First-principles data

* a-ZrO2–TeO2 (50 mol% ZrO2, 50 mol% TeO2): r2SCAN+rVV10 (remark: a learned potential made the glass) electronic dielectric constant 4.40, static dielectric constant 20.2
* a-Si0.68Al0.26B0.06O0.83N0.68: r2SCAN+rVV10 (remark: a learned potential made the glass) electronic dielectric constant 3.11, static dielectric constant 7.00
* a-(Ta2O5)0.667(HfO2)0.333: r2SCAN+rVV10 (remark: a learned potential made the glass) electronic dielectric constant 4.26, static dielectric constant 18.3
* amorphous Ge28S43Te22Se7: r2SCAN+rVV10 (remark: a learned potential made the glass) electronic dielectric constant 6.51, static dielectric constant 9.61
* amorphous As5S85Se10: r2SCAN+rVV10 (remark: a learned potential made the glass) electronic dielectric constant 4.83, static dielectric constant 5.35
* amorphous Si63Ge26Nb11 oxide: r2SCAN+rVV10 (remark: a learned potential made the glass) electronic dielectric constant 2.44, static dielectric constant 4.92
* a-Ge18As32Se31S19 (at.%): r2SCAN+rVV10 (remark: a learned potential made the glass) electronic dielectric constant 7.59, static dielectric constant 10.4
* a-La0.43Al0.22Hf0.18Zr0.17O0.74N0.63: r2SCAN+rVV10 (remark: a learned potential made the glass) electronic dielectric constant 5.22, static dielectric constant 22.5
* a-(SnO2)0.71(MgO)0.29: r2SCAN+rVV10 (remark: a learned potential made the glass) electronic dielectric constant 3.96, static dielectric constant 13.4
* non-crystalline Nb<sub>0.65</sub>La<sub>0.18</sub>Bi<sub>0.12</sub>Si<sub>0.05</sub>O<sub>x</sub>: r2SCAN+rVV10 (remark: a learned potential made the glass) electronic dielectric constant 4.49, static dielectric constant 23.9
* a-Si52N25C23 (density 2.590 g/cm³): r2SCAN+rVV10 (remark: a learned potential made the glass) electronic dielectric constant 7.80, static dielectric constant 13.1
* amorphous 80.5In2O3·16.5SnO2·3.1ZnO: r2SCAN+rVV10 (remark: a learned potential made the glass) electronic dielectric constant 4.55, static dielectric constant 16.6
* amorphous Si84Ba6B5La5 oxynitride with 22% N: r2SCAN+rVV10 (remark: a learned potential made the glass) electronic dielectric constant 2.71, static dielectric constant 6.33
* amorphous Al41B32Si20Zn7 oxide: r2SCAN+rVV10 (remark: a learned potential made the glass) electronic dielectric constant 2.43, static dielectric constant 5.70
* a-(HfO2)0.743(TiO2)0.147(Al2O3)0.047(ZrO2)0.063: r2SCAN+rVV10 (remark: a learned potential made the glass) electronic dielectric constant 4.46, static dielectric constant 18.8
* a-(In2O3)0.587(HfO2)0.333(SnO2)0.079: r2SCAN+rVV10 (remark: a learned potential made the glass) electronic dielectric constant 4.38, static dielectric constant 16.5
* a-Hf0.83Al0.17O1.77N0.09: r2SCAN+rVV10 (remark: a learned potential made the glass) electronic dielectric constant 4.34, static dielectric constant 19.1
* amorphous 38.3CaO·18.5Al2O3·36.8SiO2·6.5MgO: r2SCAN+rVV10 (remark: a learned potential made the glass) electronic dielectric constant 2.68, static dielectric constant 8.82
* a-(B2O3)0.444(Al2O3)0.143(MgO)0.286(SiO2)0.127: r2SCAN+rVV10 (remark: a learned potential made the glass) electronic dielectric constant 2.42, static dielectric constant 5.73
* a-B27N27H24Si22 (density 2.616 g/cm³): r2SCAN+rVV10 (remark: a learned potential made the glass; the glass is under strong stress) electronic dielectric constant 6.34, static dielectric constant 10.6
* a-(SiO2)0.607(B2O3)0.19(GeO2)0.202: r2SCAN+rVV10 (remark: a learned potential made the glass; the cells have voids) electronic dielectric constant 2.18, static dielectric constant 3.82
* a-(SiO2)0.595(B2O3)0.131(MgO)0.214(Al2O3)0.06: r2SCAN+rVV10 (remark: a learned potential made the glass) electronic dielectric constant 2.32, static dielectric constant 5.19
* a-(Al2O3)0.26(P2O5)0.187(SiO2)0.374(B2O3)0.179: r2SCAN+rVV10 (remark: a learned potential made the glass) electronic dielectric constant 2.25, static dielectric constant 4.65
* a-(Nb2O5)0.449(TiO2)0.29(SiO2)0.101(TeO2)0.159: r2SCAN+rVV10 (remark: a learned potential made the glass) electronic dielectric constant 4.65, static dielectric constant 24.2
* a-(Al2O3)0.667(Y2O3)0.135(TiO2)0.198: r2SCAN+rVV10 (remark: a learned potential made the glass) electronic dielectric constant 3.31, static dielectric constant 12.6
* amorphous Si56B24Sr20 oxide: r2SCAN+rVV10 (remark: a learned potential made the glass) electronic dielectric constant 2.37, static dielectric constant 5.99
* a-(Al2O3)0.333(MgO)0.533(SiO2)0.133: r2SCAN+rVV10 (remark: a learned potential made the glass) electronic dielectric constant 2.74, static dielectric constant 8.40
* a-Si33S67 (at.%): r2SCAN+rVV10 (remark: a learned potential made the glass) electronic dielectric constant 3.52, static dielectric constant 4.82
* amorphous Zn73Al27 oxide: r2SCAN+rVV10 (remark: a learned potential made the glass) electronic dielectric constant 3.55, static dielectric constant 12.2
* a-Ge31Sb22Se47 (at.%): r2SCAN+rVV10 (remark: a learned potential made the glass) electronic dielectric constant 14.0, static dielectric constant 26.1
* amorphous Ge41Se59: r2SCAN+rVV10 (remark: a learned potential made the glass) electronic dielectric constant 8.19, static dielectric constant 14.5
* an amorphous solid of 69.4% SiO2, 10.8% B2O3, 3.1% BaO, 10.4% Na2O, 6.3% K2O by moles: r2SCAN+rVV10 (remark: a learned potential made the glass) electronic dielectric constant 2.23, static dielectric constant 5.85